Computed values

[HSE06+D3(BJ)] Bi₂Sb₄S₂Te₇ in P3m1, neutral vacancy on the sulfur sublattice (VS) (3-fold site), 45-atom supercell: computed HOMO-LUMO energy gap ΔEHL = 0.055 eV